With HSE06, we obtain for B2 AgZn (r2SCAN lattice parameters and atomic positions) an average carrier speed at the Fermi level of 17.1 ×10⁵ m/s.
With r2SCAN, we obtain for titanium diphosphide [Pnma] (geometry optimized at the r²SCAN level, axis convention b < a < c) an average carrier speed at the Fermi level of 4.08 ×10⁵ m/s.